DFT results

Crystal; Symmetry; Method; Remark; Formation energy [eV/atom]
SrAu₂Zn₂ intermetallic; P4/nmm; TM; doubtful: it includes the strain energy of another functional's geometry; -0.38
Ga₂Cu₄AuAgTe₈; Imm2; r2SCAN+SOC; doubtful: it includes the strain energy of another functional's geometry; -0.19
Rb2SrZn2Se3S; Cm; DFT (r2SCAN); -; -1.40
ZrVSb; I4/mmm; PET-OMAD-S (machine-learned potential); -; -0.49